First-principles data

Q: What does HSE06 give for Ca on Al's site next to Li on Al's site in wurtzite AlN (space group P63mc) (charge 0, spin 1/2, about C1 symmetry, nucleus: Ca with 5 N at 2.21 to 2.89 Å, part of the defect, 2.48 Å from the atom with the most spin)?
A: The ⁴³Ca quadrupolar coupling constant CQ is -1.57 MHz, the quadrupole asymmetry parameter is 0.88, the N↑ − N↓ in the atom's Voronoi cell is 0.013 electrons, the PAW-sphere s spin population of the atom is 0.002 electrons, the l = 1 component of the spin population in the atom's PAW sphere is 0.002 electrons and the integrated d spin density inside the atomic PAW sphere is 0.005 electrons.

Task: estimate the HSE06 result for a C–Ca defect pair (C(Al)–Ca(Al)) in α-aluminum(III) oxide (charge -1, spin 1/2, about C1 symmetry, nucleus: Ca with 6 O at 2.06 to 2.37 Å, part of the defect, 3.18 Å from the atom with the most spin).
Answer: ⁴³Ca quadrupolar coupling constant CQ -4.29 MHz, quadrupole asymmetry parameter 0.23, N↑ − N↓ in the atom's Voronoi cell 0.003 electrons, PAW-sphere s spin population of the atom 0.001 electrons and integrated d spin density inside the atomic PAW sphere 0.003 electrons